Simulation summary

Within HSE06 on r²SCAN geometries, an In atom (bonded to 6 O; 3.42 Å from the defect) at interstitial H (charge -1; as H on metal; nearest metals Ga at 1.6 Å, In at 2.7 Å, Ga at 2.7 Å, Ga at 2.9 Å and Zn at 2.9 Å) in InGaZnO4 in a low-density amorphous state at 5.24 g/cm³ (remark: such values missed their lab check, which had only other elements; a learned potential made the glass; usually not the lowest form at this charge; the sign means little, as η is near 1) is found to have a quadrupole coupling C_Q of ¹¹⁵In of 260 MHz.